Calculated properties

| Compound | Symmetry | System | Functional | Remark | Result | expt. |
|---|---|---|---|---|---|---|
| CuAcTeO6 | P312 | - | HSE | - | computed width of the largest electronic gap close to E_F 2.605 eV; computed ε(lowest unoccupied) − ε(highest occupied) 2.605 eV; highest spin moment of any atom 1.105 μ_B | - |
| AlRbS2 | C2 | Vac_{Rb}^{×} center, 32-atom simulation cell | HSE | - | computed width of the largest electronic gap close to E_F 4.106 eV; computed ε(lowest unoccupied) − ε(highest occupied) 0.000 eV; highest spin moment of any atom 0.085 μ_B | - |
| CsSiP2O7F | P21 | - | N12-SX | - | computed width of the largest electronic gap close to E_F 7.558 eV; computed ε(lowest unoccupied) − ε(highest occupied) 7.558 eV | - |
| zircon-type HfSiO4 | - | Re_{Si} center, 25% Re substitution | HSE | doubtful | computed width of the largest electronic gap close to E_F 2.251 eV | undoped HfSiO4 (amorphous): band gap = 6.0 eV |
| V2MgO6 | C2/m | - | DD-r²SCANH | doubtful: this method may have relaxed the cell to another structure than the given one | computed width of the largest electronic gap close to E_F 5.207 eV; computed ε(lowest unoccupied) − ε(highest occupied) 5.207 eV | - |
| CdCN2 | R-3m | Mn_{Cd} center, substituted fraction x = 1/13 | HSE | - | computed width of the largest electronic gap close to E_F 3.312 eV; computed ε(lowest unoccupied) − ε(highest occupied) 3.312 eV; net magnetic moment of the simulation cell (spin only) 5 μ_B; highest spin moment of any atom 4.468 μ_B | - |
| Zn4CdMg2O7 | R3m | Mg_{Zn}^{×} center (site 1 of 4), 42-atom simulation cell | HSE | - | computed width of the largest electronic gap close to E_F 2.320 eV; computed ε(lowest unoccupied) − ε(highest occupied) 2.320 eV | - |
| YSAG (Al3Sc2Y3O12) | - | Y_{Sc}^{×} center, 80-atom simulation cell | HSE | - | computed width of the largest electronic gap close to E_F 6.051 eV; computed ε(lowest unoccupied) − ε(highest occupied) 6.051 eV | undoped Al3Sc2Y3O12 (garnet, Ia-3d): band gap = 6.0 eV (298 K) |